When the (010) Ta3Al surface in Cmcm (slab thickness = 4.7 Å) is calculated with r2SCAN, the average nearest-neighbour interatomic distance is 2.691 angstrom, the slab thickness d between the centres of the outermost atoms is 3.118 angstrom and the separation of the closest pair of atoms is 2.645 angstrom.
We ran HSE06 on the (110) GaAlNAs surface in P2221 (slab thickness = 7.1 Å) (remark: doubtful: it includes the strain energy of another functional's geometry) and found that its surface energy per unit area is 0.28 J/m2.
We ran r2SCAN on Ca_La in rhombohedral LaCuO3 (1 out of 8) and found that its unit-cell edge length a is 5.461 angstrom, its c-axis lattice parameter is 13.15 angstrom, its mean dopant–neighbour distance over the 9 closest atoms is 2.649 angstrom and its relative change in volume per atom is -1.059 %.
When a (010) film of Co5Pt6Cu (~11 Å slab cut parallel to {110} of the tetragonal parent structure, with Ni occupying the outermost Co sites) is calculated with PBEsol, the work function is 5.39 eV.
We ran PBEsol on a (001) film of MnGaSn (roughly 12 angstroms thick) and found that its net magnetization is 0.76 μ_B/atom.
We ran HSE06 on the (11-20) scandium monoxide surface in R-3m (slab thickness = 9.8 Å) (remark: doubtful: it includes the strain energy of another functional's geometry) and found that its surface energy per unit area is 1.14 J/m2.
When Ba3Sr3TiO8 in C2/m is calculated with HSE06, the V/N is 18.4 Å³ per atom.
We ran HSE06 on Ga6P2AsSb3 in P1 and found that its theoretical max. energy gap near EF is 0.683 eV and its theoretical energy gap between occupied and unoccupied states is 0.683 eV.
When the (010) KRuPb2O6 surface in P21/c (slab thickness = 12.5 Å) is calculated with PBEsol+DMFT, the largest long-lived d-shell local moment in the paramagnetic state is 1.223 Bohr magnetons and the max. d-shell μ_inst is 1.904 Bohr magnetons.
When Cl_O (site 1 of 2) in Mn2FeMoO6 in R3 (1 out of 24) is calculated with r2SCAN (remark: doubtful: the cells may differ in a second way, such as a distortion that only some of them made, so their differences needn't come from the stated change), the energy of substitution is 2.53 eV.
When the (10-10) surface of La2Pd6Sn in P-3m1 (9.9 Å film) is calculated with r2SCAN, the surface energy per unit area is 1.26 J/m2.
We ran r²SCAN+D3(BJ) on Bi_Se in tetradymite-type Sb2SeTe2 (1 out of 7) and found that its theoretical energy gap between occupied and unoccupied states is 0.000 eV.
We ran r2SCAN on Pb_Al in Ga3AlP4 in C2221 (1 out of 8) and found that its unit-cell edge length a is 10.97 angstrom, its lattice parameter b is 10.97 angstrom, its c-axis lattice parameter is 5.478 angstrom, its mean dopant–neighbour distance over the 4 closest atoms is 2.651 angstrom and its relative change in volume per atom is 1.341 %.
We ran r2SCAN on Al_Zn in Ti3Zn2O in P4132 (1 out of 8) and found that its energy of substitution is -0.56 eV.
We ran MACE-MPA-0 (machine-learned potential) on the (11-20) Au2SnSb surface in R3m (slab thickness = 4.1 Å) and found that its surface energy per unit area is 0.37 J/m2.
We ran HSE06 on Ba8Ir4Al3Ga in R3m and found that its electronic DOS in a window of about ±0.4 eV centered on the Fermi energy is 0.786 states/eV per atom and its Ba2IrAl–Ba2IrGa mixing energy (R3m endmembers as reference) is -0.484 meV per atom.